DFT results

compound & case & functional & remark & result \\
\hline
methylated a-SiO₂ (SiOCH model) with 2.8 Si-CH₃ and 1.4 OH per nm² & reaction C-H* + RuO4 → C-(RuO4·H)*, in-plane cell area 1.45 nm², pressure of the gas 10 Pa & transition-state theory on HSE06-D3(BJ)//r²SCAN+rVV10 & r2SCAN+rVV10 missed its lab check on sticking probabilities; a lower, reacted state exists; one patch of a glass that a learned potential made; the slab may have a lower form & Arrhenius activation energy of the reaction from the adsorbed state (250 °C) 1.18 eV; log10 of the rate constant of the reaction from the adsorbed state in s⁻¹ (250 °C) 0.1; log10 of the reverse rate constant in s⁻¹ (250 °C) -12.3; log10 of the reaction probability per collision (250 °C) -9.7 \\
amorphous HfO2 with 6.7 OH per nm² & reaction Hf(NO3)4 → Hf(NO3)3* + NO3*, 1.19 nm² cell, gas at 10 Pa & transition-state theory on r²SCAN+rVV10 & this method missed its lab check on sticking probabilities; a higher saddle may lie on the way; a lower, reacted state exists; one patch of a glass that a learned potential made & Arrhenius activation energy of the reaction from the adsorbed state (250 °C) 0.27 eV; log10 of the prefactor of the reaction from the adsorbed state in s⁻¹ (250 °C) 13.8; log10 of the rate constant of the reaction from the adsorbed state in s⁻¹ (250 °C) 11.2; log10 of the reverse rate constant in s⁻¹ (250 °C) 7.9; log10 of the forward rate per site in s⁻¹, ignoring the reverse reaction (250 °C) 4.0 \\
bare W(110) & reaction HfCl4 → HfCl3* + Cl* at a full inhibitor layer of p-toluidine (bound by toluidine → C7H8N* + ½ H2; 2.0 per nm²), 1.48 nm² cell, gas at 10 Pa & transition-state theory on optB88-vdW//r²SCAN+rVV10 & not checked against measurements; an unconfirmed saddle; with estimated vibrations & Arrhenius activation energy of the reaction from the adsorbed state (250 °C) 1.17 eV; log10 of the rate constant of the reaction from the adsorbed state in s⁻¹ (250 °C) 1.8; log10 of the reverse rate constant in s⁻¹ (250 °C) 8.4; log10 of the forward rate per site in s⁻¹, ignoring the reverse reaction (250 °C) -0.3 \\
Cu₂O(100) with 5.6 bridging OH/nm² (model of native copper oxide) & reaction O-H* + butanal → O-(butanal·H)*, in-plane cell area 1.43 nm², pressure of the gas 10 Pa & transition-state theory on r²SCAN+rVV10 & this method missed its lab check on sticking probabilities & Arrhenius activation energy of the reaction from the adsorbed state (250 °C) 1.34 eV; log10 of the prefactor of the reaction from the adsorbed state in s⁻¹ (250 °C) 11.8; log10 of the rate constant of the reaction from the adsorbed state in s⁻¹ (250 °C) -1.1; log10 of the reverse rate constant in s⁻¹ (250 °C) -1.8; log10 of the forward rate per site in s⁻¹, ignoring the reverse reaction (250 °C) -7.3 \\